{"formula": "H atom elimination from (SiH3)2O upon gas-phase electron capture to leave the SiH2(OSiH3)⁻ anion", "xc": "r2SCAN-D4//ωB97X-D3(BJ)", "remark": "not checked against measurements", "0 K thermochemical limit for the reaction [eV]": 2.40}
{"formula": "gas-phase reaction e + S(O)H2 → S(O)H + H⁺ + 2e", "xc": "CCSD(T)//ωB97X-D3(BJ)", "remark": "not checked against measurements", "0 K thermochemical limit for the reaction [eV]": 16.01}
{"formula": "PdI⁺ + I + 2e⁻ channel in electron ionization of gaseous PdI2", "xc": "r2SCAN-D4//ωB97X-D3(BJ)", "remark": "not checked against measurements; includes a large, rough spin-orbit shift; a ground state's spin is unsure", "0 K thermochemical limit for the reaction [eV]": 10.47}
{"formula": "SiCl(CO)⁺ + Cl + 2e⁻ channel in electron ionization of gaseous SiCl2(CO)", "xc": "r2SCAN-D4//ωB97X-D3(BJ)", "remark": "not checked against measurements", "0 K thermochemical limit for the reaction [eV]": 11.39}
{"formula": "gas-phase dissociative attachment (e + Hf(NH2)4 → NH2 + Hf(NH2)3⁻)", "xc": "ωB97M-V//ωB97X-D3(BJ)", "remark": "not checked against measurements", "0 K thermochemical limit for the reaction [eV]": 4.42}
{"formula": "gas-phase dissociative electron attachment e⁻ + SiH3(hmds) → SiH2(hmds) + H⁻", "case": "hmds: bis(trimethylsilyl)amido", "xc": "PBE0-D3(BJ)//ωB97X-D3(BJ)", "remark": "not checked against measurements", "0 K thermochemical limit for the reaction [eV]": 3.07}
{"formula": "the gas-phase dissociative ionization e⁻ + Sn(NEtMe)4 → Sn(NEtMe)3 + NEtMe⁺ (rearranged) + 2 e⁻", "xc": "PBE0-D3(BJ)//ωB97X-D3(BJ)", "remark": "not checked against measurements", "0 K thermochemical limit for the reaction [eV]": 7.48}
{"formula": "gas-phase dissociative ionization e⁻ + Hf(NMe2)2(OH) → Hf(NMe2)(OH) + NMe2⁺ + 2 e⁻", "xc": "PBE0-D3(BJ)//ωB97X-D3(BJ)", "remark": "not checked against measurements; a ground state's spin is unsure; the ion is taken intact, though it has a lower isomer", "0 K thermochemical limit for the reaction [eV]": 12.45}
{"formula": "PCl(SH)⁺ + Cl + 2e⁻ channel in electron ionization of gaseous PCl2(SH)", "xc": "CCSD(T)//ωB97X-D3(BJ)", "remark": "not checked against measurements", "0 K thermochemical limit for the reaction [eV]": 11.11}
{"formula": "electron attachment to an isolated BF(OH) molecule with dissociation into neutral BF and the OH⁻ anion", "xc": "ωB97M-V//ωB97X-D3(BJ)", "remark": "not checked against measurements", "0 K thermochemical limit for the reaction [eV]": 2.20}
{"formula": "the gas-phase dissociative electron attachment e⁻ + Cu(allyl) → Cu + allyl⁻", "xc": "PBE0-D3(BJ)//ωB97X-D3(BJ)", "remark": "not checked against measurements", "0 K thermochemical limit for the reaction [eV]": 1.26}
{"formula": "gas-phase reaction e + InCl2(NH2) → InCl(NH2) + Cl⁺ + 2e", "xc": "B2GP-PLYP-D3(BJ)//ωB97X-D3(BJ)", "remark": "not checked against measurements", "0 K thermochemical limit for the reaction [eV]": 16.67}
{"formula": "gas-phase ion-pair formation e⁻ + InMe2(NEtMe) → InMe2⁻ + NEtMe⁺ (rearranged) + e⁻", "xc": "B2GP-PLYP-D3(BJ)//ωB97X-D3(BJ)", "remark": "not checked against measurements", "0 K thermochemical limit for the reaction [eV]": 6.65}
{"formula": "gas-phase ion-pair formation e⁻ + dmap → CH2NMe2⁻ + MeCHO⁺ + e⁻", "case": "parent molecule: 1-dimethylamino-2-propoxyl radical", "xc": "r2SCAN-D4//ωB97X-D3(BJ)", "remark": "not checked against measurements", "0 K thermochemical limit for the reaction [eV]": 10.45}
{"formula": "gas-phase dissociative ionization e⁻ + RhCp(CO)(PF3) → RhCp(CO)⁺ + PF3 + 2 e⁻", "xc": "PBE0-D3(BJ)//ωB97X-D3(BJ)", "remark": "not checked against measurements", "0 K thermochemical limit for the reaction [eV]": 9.21}
{"formula": "gas-phase dissociative ionization e⁻ + IrCp(CO)(CNMe) → IrCp(CNMe) + CO⁺ + 2 e⁻", "case": "CNMe: methyl isocyanide", "xc": "PBE0-D3(BJ)//ωB97X-D3(BJ)", "remark": "not checked against measurements; a ground state's spin is unsure", "0 K thermochemical limit for the reaction [eV]": 17.11}
{"formula": "gas-phase dissociative electron attachment e⁻ + RhCp(CO)(N2) → RhCp(N2)⁻ + CO", "xc": "PBE0-D3(BJ)//ωB97X-D3(BJ)", "remark": "not checked against measurements", "0 K thermochemical limit for the reaction [eV]": 1.11}
{"formula": "gas-phase dissociative electron attachment e⁻ + Zr(NH2)2(NMe2)2 → Zr(NH2)(NMe2)2⁻ + NH2", "xc": "PBE0-D3(BJ)//ωB97X-D3(BJ)", "remark": "not checked against measurements", "0 K thermochemical limit for the reaction [eV]": 4.08}
{"formula": "the gas-phase dissociative electron attachment e⁻ + TaCl4(OCH2CF3) → TaCl3(OCH2CF3)⁻ + Cl", "xc": "r2SCAN-D4//ωB97X-D3(BJ)", "remark": "not checked against measurements", "0 K thermochemical limit for the reaction [eV]": 2.29}
{"formula": "gas-phase ion-pair formation e⁻ + SiF2(NEt2) → SiF2⁻ + NEt2⁺ (rearranged) + e⁻", "xc": "ωB97M-V//ωB97X-D3(BJ)", "remark": "not checked against measurements", "0 K thermochemical limit for the reaction [eV]": 6.71}
{"formula": "the gas-phase dissociative ionization e⁻ + Ru(acac) → Ru⁺ + acac + 2 e⁻", "case": "acac: acetylacetonato", "xc": "CCSD(T)//ωB97X-D3(BJ)", "remark": "not checked against measurements; a large triples correction; a ground state's spin is unsure; an atom's spin-orbit lowering may be too small", "0 K thermochemical limit for the reaction [eV]": 10.53}
{"formula": "gas-phase dissociative ionization e⁻ + BH3(SMe2) → BH2(SMe2)⁺ + H + 2 e⁻", "xc": "B2GP-PLYP-D3(BJ)//ωB97X-D3(BJ)", "remark": "not checked against measurements", "0 K thermochemical limit for the reaction [eV]": 9.72}
{"formula": "gas-phase reaction e + BClBr2 → BBr2 + Cl⁺ + 2e", "xc": "r2SCAN-D4//ωB97X-D3(BJ)", "remark": "not checked against measurements", "0 K thermochemical limit for the reaction [eV]": 17.91}
{"formula": "gas-phase dissociative attachment (e + C3H8 → CH3 + C2H5⁻)", "case": "parent molecule: propane", "xc": "CCSD(T)//ωB97X-D3(BJ)", "remark": "not checked against measurements", "0 K thermochemical limit for the reaction [eV]": 3.96}
{"formula": "IrOCl2⁺ + O + 2e⁻ channel in electron ionization of gaseous IrO2Cl2", "xc": "ωB97M-V//ωB97X-D3(BJ)", "remark": "not checked against measurements", "0 K thermochemical limit for the reaction [eV]": 12.71}
{"formula": "gas-phase electron-impact dissociative ionization e + IrBr(CO)2 → IrBr(CO)⁺ + CO + 2e", "xc": "PBE0-D3(BJ)//ωB97X-D3(BJ)", "remark": "not checked against measurements", "0 K thermochemical limit for the reaction [eV]": 11.68}
{"formula": "gas-phase dissociative ionization e⁻ + SiH2(OiPr) → SiH2⁺ + OiPr + 2 e⁻", "xc": "PBE0-D3(BJ)//ωB97X-D3(BJ)", "remark": "not checked against measurements", "0 K thermochemical limit for the reaction [eV]": 12.74}
{"formula": "the gas-phase ion-pair formation e⁻ + MoCp(allyl)(CO)2 → MoCp(CO)2⁺ + allyl⁻ + e⁻", "xc": "PBE0-D3(BJ)//ωB97X-D3(BJ)", "remark": "not checked against measurements; a ground state's spin is unsure", "0 K thermochemical limit for the reaction [eV]": 9.87}
{"formula": "electron-impact fragmentation of SiCl2I2 gas into the cation SiClI2⁺ and the atomic anion Cl⁻", "xc": "B2GP-PLYP-D3(BJ)//ωB97X-D3(BJ)", "remark": "not checked against measurements", "0 K thermochemical limit for the reaction [eV]": 8.17}
{"formula": "gas-phase dissociative ionization e⁻ + Y(EtCp)2 → Y(EtCp)⁺ (rearranged) + EtCp + 2 e⁻", "xc": "PBE0-D3(BJ)//ωB97X-D3(BJ)", "remark": "not checked against measurements", "0 K thermochemical limit for the reaction [eV]": 9.21}
{"formula": "the gas-phase ion-pair formation e⁻ + SnCl2(NCMe) → SnCl2⁻ + MeCN⁺ + e⁻", "case": "NCMe: acetonitrile", "xc": "r2SCAN-D4//ωB97X-D3(BJ)", "remark": "not checked against measurements", "0 K thermochemical limit for the reaction [eV]": 10.65}
{"formula": "the gas-phase dissociative ionization e⁻ + InH2(NEt2) → InH2 + NEt2⁺ (rearranged) + 2 e⁻", "xc": "PBE0-D3(BJ)//ωB97X-D3(BJ)", "remark": "not checked against measurements", "0 K thermochemical limit for the reaction [eV]": 7.68}